1. (110)-oriented monoclinic ordered AgGaTe1.5Se0.5 surface [C2, No. 5], Ag-terminated, with Te beneath, from the bulk band edges: hybrid DFT (HSE06) electron affinity 4.01 eV
2. (010)-oriented orthorhombic Sr2InAlS5 surface [Cmc21, No. 36], terminated by half a layer of S, with S beneath, from the bulk band edges: hybrid DFT (HSE06) electron affinity 4.14 eV
3. BaMn2O3 [Immm], (010) surface, ending in BaMn2O3 over BaMn2O3, from the bulk band edges: r2SCAN+U electron affinity 1.73 eV
4. Na3La2(BO3)3 [Amm2], (010) surface, ending in LaB over O, from the bulk band edges: DFT (r2SCAN) electron affinity -0.35 eV
5. (100)-oriented tetragonal GaAlTeO6 surface [P42nm, No. 102], terminated by 3 O, with GaAlTe beneath, from the bulk band edges: DFT (r2SCAN) electron affinity 6.16 eV
6. MgHg4S5 [P3m1], (10-10) surface, ending in Mg2Hg3S5 over Hg5S5, from the bulk band edges: r2SCAN+rVV10 electron affinity 5.56 eV
7. (10-10)-oriented hexagonal Sr3GaN3 surface [P63/m, No. 176], Sr-terminated, with N and Sr beneath, from the bulk band edges: DFT (r2SCAN) electron affinity 2.16 eV
8. (100)-oriented orthorhombic C3H6KO7P surface [P212121, No. 19], terminated by KHO (out of KHO2), with HO, HO (out of HC2O), half a layer of O, P, 2 C (out of HC2O), O, H, O (out of KHO2) and H2C beneath, from the bulk band edges: r2SCAN+rVV10 electron affinity 0.26 eV
9. (010)-oriented orthorhombic Ag2FeGeSe4 surface [Pmn21, No. 31], Ag2Se2-terminated, with FeGeSe beneath, from the bulk band edges: hybrid DFT (HSE06) electron affinity 4.39 eV
10. (100)-oriented cubic YCu7O12 surface [Im-3, No. 204], YCu3O4-terminated, with 2 O beneath, from the bulk band edges: hybrid DFT (HSE06) electron affinity 4.63 eV
11. KPdPS4 [P42/mnm], (001) surface, ending in half a plane of K over S, from the bulk band edges: hybrid DFT (HSE06) electron affinity 2.21 eV
12. (010)-oriented monoclinic Sr2FeUO6 surface [P21/c, No. 14], O-terminated, with O beneath, from the bulk band edges: hybrid DFT (HSE06) electron affinity 3.37 eV
13. (11-1)-oriented monoclinic CdSnSbP surface [Cc, No. 9], terminated by half a layer of Sb, with Sn, Sb and Sn beneath, from the bulk band edges: r2SCAN+rVV10 electron affinity 4.22 eV
14. (001)-oriented orthorhombic ZnMoTeO6 surface [P21212, No. 18], terminated by 2 O, with Mo beneath, from the bulk band edges: r2SCAN+rVV10 electron affinity 4.89 eV
15. (101)-oriented tetragonal Ca3Ga2O6 surface [I4/mmm, No. 139], GaO-terminated, with O beneath, from the bulk band edges: hybrid DFT (HSE06) electron affinity 2.49 eV
16. (101)-oriented tetragonal Cs4TlSbCl12 surface [I41/amd, No. 141], terminated by Cl (out of TlCl4), with half a layer of Cl, SbCl2 (out of SbCl3) and Cl beneath, from the bulk band edges: r2SCAN+rVV10 electron affinity 5.84 eV